Computed values

CsNiCl3-type CsCdBr3, neutral Va_Cd, 30-atom supercell, referenced to the pure elements by HSE06 (remark: doubtful: it includes the strain energy of another functional's geometry) => formation energy 5.49 eV
CaPd3S4 (No. 223), neutral Va_Pd, 32-atom supercell, referenced to the pure elements by LAK (remark: doubtful: it includes the strain energy of another functional's geometry) => formation energy 2.61 eV
RuRh2Pt (I-4m2), neutral Rh-on-Ru antisite, 32-atom cell, from the pure elements by PET-MAD-S 1.6 (machine-learned potential) => formation energy -0.30 eV
ordered CdS0.5Se0.5 (No. 6), neutral Li_i, 24-atom supercell, referenced to the pure elements by PET-OMAD-S (machine-learned potential) => formation energy -0.87 eV
Na2MnSnO4 (P2/m), neutral H interstitial, 32-atom cell, from the pure elements by N12 (remark: doubtful: it includes the strain energy of another functional's geometry) => formation energy 1.41 eV
ordered In0.625Ga0.375As0.625Sb0.375 (No. 8), neutral As_Sb (site 1 of 3), 48-atom supercell, referenced to the pure elements by r²SCAN+SOC (remark: doubtful: it includes the strain energy of another functional's geometry) => formation energy -0.55 eV
ZrTaC2 (No. 156), neutral Zr_Ta (site 1 of 3), 36-atom supercell, referenced to the pure elements by PET-MAD-S 1.6 (machine-learned potential) => formation energy -0.63 eV
LaGe5 (No. 71), neutral Va_La, supercell size: 24 atoms, chemical potential limit: Ge-rich by r2SCAN => formation energy 2.94 eV
ordered AlP0.5As0.5 (No. 160), neutral As_P (site 4 of 4), 48-atom supercell, referenced to the pure elements by SCAN+rVV10 (remark: doubtful: it includes the strain energy of another functional's geometry) => formation energy 0.29 eV
Y5Si3 (No. 140), neutral Va_Si (10-fold site), supercell size: 32 atoms, chemical potential limit: Y-rich by PBEsol (remark: doubtful: it relaxed to a cell whose proportions differ from the given one's by over 8%) => formation energy 1.41 eV
BaMnAs2O8 (C2/m), neutral O vacancy (site 1 of 3), 36-atom cell, from the pure elements by PBEsol (remark: not the ground state) => formation energy 2.01 eV
Mg4La2IrCu (No. 38), neutral Ir_i, 24-atom supercell, referenced to the pure elements by N12 (remark: doubtful: it includes the strain energy of another functional's geometry) => formation energy -0.26 eV
ordered La3SnTe1.5S0.5 (No. 2), neutral Va_La (next to 3 Sn and 3 Te), 36-atom supercell, referenced to the pure elements by PBEsol => formation energy 3.73 eV
HfCoSi (P4/nmm), neutral Hf vacancy, 24-atom cell, from the pure elements by HSE06 (remark: doubtful: it includes the strain energy of another functional's geometry) => formation energy 4.28 eV
In4GaTe4Se (Imm2), neutral Te vacancy (site 1 of 4), 30-atom cell, from the pure elements by PET-OMat-S (machine-learned potential) => formation energy 1.34 eV
LaIrGe2Si (I4mm), neutral Si-on-Ge antisite, 25-atom cell, from the pure elements by r2SCAN => formation energy -0.20 eV